Rb2LiGaF6 (R-3m) (temperature: 300) was studied in Boltzmann equation in PET-MAD, on a structure that the potential relaxed and DFT didn't, where its average lattice thermal conductivity at 300 K from the Boltzmann transport equation with a machine-learned potential equals 1.38 W/m·K, its lattice thermal conductivity (LTC) along the highest-LTC direction, MLFF-based BTE, 300 K equals 1.42 W/m·K, its lowest directional lattice thermal conductivity at 300 K from the Boltzmann transport equation with a machine-learning interatomic potential equals 1.30 W/m·K, its ratio of largest to smallest principal lattice thermal conductivity at 300 K from the phonon Boltzmann equation with a machine-learnt potential equals 1.09, its average lattice thermal conductivity without isotope scattering at 300 K from the Boltzmann transport equation with a machine-learned interatomic potential equals 1.38 W/m·K and its avg. phonon linewidth/frequency (300 K, BTE, ML potential) equals 7.5 %.